formula  symmetry  system  theory  remark  result
ordered LaGa₀.₅Al₂.₅  Amm2  (010) slab, 13.2 Å film  HSEsol+SOC  doubtful  mean density of states in a window of roughly ±0.2 eV centred on EF 0.367 states/eV per atom
MoSn₂O₆  P4₂/mnm  (001) slab, 19.4 Å film  DFT-LDA  -  mean density of states in a window of roughly ±0.2 eV centred on EF 0.244 states/eV per atom; electron spin polarization in an energy window around EF 13.26 %; highest spin moment of any atom 0.898 Bohr magnetons